Computed values

| crystal | space group | method | rigidity modulus [GPa] | E-modulus [GPa] | Poisson ratio | mass per unit volume [g/cm3] | bulk modulus −V(∂P/∂V) [GPa] | A$_{U}$ |
|---|---|---|---|---|---|---|---|---|
| tetragonal Ag$_{2}$SrP$_{4}$O$_{12}$ | P4/nbm | DFT (r2SCAN) | 30.1 | 79.7 | 0.33 | 4.08 | 76.7 | 0.19 |
| monoclinic SnBa$_{2}$SbAs | P2$_{1}$/m | r2SCAN+rVV10 | 7.0 | 19.5 | 0.39 | 5.11 | 29.5 | 4.8 |